r²SCAN predicts that Ba2Sn in Pnma has a crystallographic density D_x of 4.90 g/cm³, an E_hull (compound itself excluded from the hull) of -64 meV/atom and a cohesive energy E_c of 3.21 eV/atom.